{"formula": "Ru2SnPb3", "sg": "No. 42", "xc": "HSE06", "volume [Å³/atom]": 21}
{"formula": "Ti3TaIn2C2(11-20)", "sg": "No. 156", "case": "t_film = 7.8 Å", "xc": "PBEsol", "work function [eV]": 3.6}
{"formula": "ZrOTe", "sg": "P4/nmm", "case": "sheet, 1 layer", "xc": "mTASK", "electron affinity [eV]": 3.8}
{"formula": "IrNi", "sg": "No. 141", "xc": "PBEsol", "lowest optical phonon at the zone centre (negative if imaginary) [cm⁻¹]": 152.2}
{"formula": "HfMoO4", "sg": "Cmmm", "case": "(100) surface, 10.0 Å film", "xc": "r²SCAN", "mean distance to the nearest neighbour [Å]": 1.980, "distance between the film's outermost nuclei [Å]": 9.240, "shortest distance between two atoms [Å]": 1.897}
{"formula": "TiPd", "case": "film, in (010) orientation,, ~11 Å thick, indexed on the ordered crystal's axes, outermost Pd replaced by Au", "xc": "PBEsol", "mean distance to the nearest neighbour [Å]": 2.681, "height between the outermost atoms [Å]": 9.201, "distance from a replaced site to the nearest atom of the rest of the film [Å]": 2.708}
{"formula": "Sn5Si2Ge7", "sg": "R3m", "xc": "r2SCAN+D3(BJ)-ATM", "density of states within about 0.4 eV of the Fermi level [states/eV per atom]": 0.070}
{"formula": "La2PtSe(11-20)", "sg": "No. 194", "case": "t_film = 6.2 Å", "xc": "HSE06", "theoretical smallest direct gap [eV]": 0.349}
{"formula": "BaIrO2", "sg": "No. 63", "xc": "LDA", "density of states within about 0.4 eV of the Fermi level [states/eV per atom]": 0.344}
{"formula": "CaPt3B", "sg": "P-6m2", "xc": "vdW-DF3-opt2", "density of states within about 0.4 eV of the Fermi level [states/eV per atom]": 0.220}
{"formula": "InGa3As4", "sg": "Pmm2", "case": "neutral As-on-In antisite, 32-atom cell, from the pure elements", "xc": "PBEsol", "formation energy [eV]": 1.6}
{"formula": "TiMo5Pt2", "sg": "No. 115", "case": "neutral interstitial hydrogen atom, 32 atoms per supercell", "xc": "HSE06", "density of states within about 0.4 eV of the Fermi level [states/eV per atom]": 0.736}
{"formula": "Rb2CuAuCl6(100)", "sg": "No. 139", "case": "t_film = 14.0 Å", "xc": "r²SCAN", "ionization potential [eV]": 6.1}
{"formula": "Cu3AgHg2Si2S8", "sg": "No. 1", "xc": "HSE06", "theoretical band gap [eV]": 1.7}
{"formula": "MnPd3PtZn3", "sg": "Pmmm", "xc": "PBEsol", "density of states within about 0.4 eV of the Fermi level [states/eV per atom]": 0.286, "spin polarisation near the Fermi level [%]": -15.81, "shear modulus (Hill average) [GPa]": 66.54, "Young's modulus (Hill average) [GPa]": 176.9, "highest zone-centre vibration of the computed cell [cm⁻¹]": 233.8, "largest spin moment on one atom [μB]": 3.893}
{"formula": "Rb2KAu3Bi2", "sg": "No. 166", "case": "neutral rubidium on the potassium site, 32-atom supercell, elemental reference states", "xc": "MACE-MPA-0+D3(BJ) (machine-learned potential)", "formation energy [eV]": -0.1}